We ran r2SCAN meta-GGA on an In atom (bonded to 5 O at 2.03 to 2.30 Å) in a-InGaO (In:Ga = 2:1) (defect-free, quenched sample 3) (remark: such values missed their lab check, which had only other elements; a learned potential made the glass) and found that its ¹¹⁵In quadrupolar coupling constant C_Q is -356 MHz and its η_Q is 0.65. We ran r2SCAN meta-GGA on an In atom (bonded to 5 O; 3.68 Å from the defect) at an O vacancy (charge 0; the missing O was bonded to 3 In and 1 Zn; nearest metals In at 2.0 Å, In at 2.1 Å, In at 2.5 Å, Zn at 2.8 Å and In at 3.0 Å) in a-InZnO (In:Zn = 2:1) (remark: such values missed their lab check, which had only other elements; a learned potential made the glass; it may ionize in a larger cell) and found that its ¹¹⁵In quadrupolar coupling constant C_Q is 191 MHz and its η_Q is 0.69.